Simulation summary

- Al4Se3S3 (space group Cm), +1% uniaxial strain along [001], other dimensions held: r2SCAN+D3(BJ) (remark: without LO-TO splitting) highest phonon wavenumber at q = 0 (without LO–TO splitting) 512 cm⁻¹